CoPtNi₆ (Pmm2, #25)
functional: PBEsol
theoretical density: 11.36 g/cm^3
average nearest-neighbor distance ⟨dNN⟩: 2.452 Å
a-axis length: 4.074 Å
unit cell dimension b: 5.027 Å
c: 4.329 Å
⟨d⟩ from the Co site to its 12 NNs: 2.487 Å

SrCd (R3̄m, #166)
functional: PBEsol
theoretical density: 4.469 g/cm^3
average nearest-neighbor distance ⟨dNN⟩: 3.352 Å
a-axis length: 4.505 Å
⟨d⟩ from the Sr site to its 6 NNs: 3.352 Å

ordered K₀.₇₅Na₀.₂₅Ag₂ (P3m1, #156)
functional: PBE
theoretical density: 5.736 g/cm^3
average nearest-neighbor distance ⟨dNN⟩: 3.096 Å
a-axis length: 5.853 Å
c: 9.791 Å
average distance from the Ag site to the atoms in its nearest-neighbour shell: 3.190 Å

BaZrS₃ (P6₃/mmc, #194)
functional: PBE
theoretical density: 4.171 g/cm^3
average nearest-neighbor distance ⟨dNN⟩: 2.742 Å
a-axis length: 6.910 Å
c: 6.254 Å
⟨d⟩ from the S site to its 2 NNs: 2.564 Å

NbTa3O8 (Immm)
functional: PBEsol
theoretical density: 9.049 g/cm^3
average nearest-neighbor distance ⟨dNN⟩: 2.010 Å
a-axis length: 5.741 Å
unit cell dimension b: 6.986 Å
c: 6.989 Å
⟨d⟩ from the Ta site to its 6 NNs: 2.040 Å

purple plague (AuAl₂)
functional: PBEsol
theoretical density: 7.711 g/cm^3
average nearest-neighbor distance ⟨dNN⟩: 2.599 Å
a-axis length: 6.001 Å
⟨d⟩ from the Al site to its 4 NNs: 2.599 Å
measured: density = 7.5 g/cm³ (C1), a = 5.99 Å (C1 (fluorite or antifluorite type))

Ba₂ZnSO₆ (Fm3̄m, #225)
functional: PBE
theoretical density: 6.215 g/cm^3
average nearest-neighbor distance ⟨dNN⟩: 2.007 Å
a-axis length: 7.938 Å
⟨d⟩ from the S site to its 6 NNs: 1.744 Å

Cs₂BiAsO₄ (C2, #5)
functional: PBE
theoretical density: 5.168 g/cm^3
average nearest-neighbor distance ⟨dNN⟩: 2.223 Å
a-axis length: 8.189 Å
unit cell dimension b: 9.839 Å
c: 5.761 Å
angle between the a and c axes of the conventional cell: 121.8 deg